Simulation summary

Compound	Space group	Method	Remark	Total magnetic moment per atom [μB per atom]
Ga3Mn3C	Pbcm, No. 57	DFT-PBEsol	-	0.01
Al3P3N8	P4332, No. 212	DFT-HSE06	-	0.00
MoNiCa2O6	P-1, No. 2	r2SCAN+U	-	0.00
RuFeNi2O6	R3, No. 146	r2SCAN+U	-	0.20
Co6TaSc	Fm-3m, No. 225	DFT-r2SCAN	-	0.70
Co2MnO5(OH)	Pmn21	DFT-r2SCAN	-	0.20
Mn3CSb	R-3m, No. 166	DFT-r2SCAN	-	0.00
InBaNaP2	I-4m2, No. 119	HSEsol	-	0.00
WSc	Cmmm, No. 65	DFT-r2SCAN	-	0.00
CoCuF3	C2/m, No. 12	r2SCAN+U	-	0.00
In2SiO3	I-42m, No. 121	DFT-r2SCAN	-	0.00
GeMoSe5	Immm, No. 71	r2SCAN+rVV10	-	0.00
La2Fe3Sn5	Pmma	DFT-r2SCAN	the magnetic order is undecided	0.81
OsCu3O6	Ia-3, No. 206	r2SCAN+U	-	0.10
Ga3BaSbO5	P-1, No. 2	DFT-r2SCAN	-	0.00
WInBiSe5	P-1, No. 2	r2SCAN+rVV10	-	0.00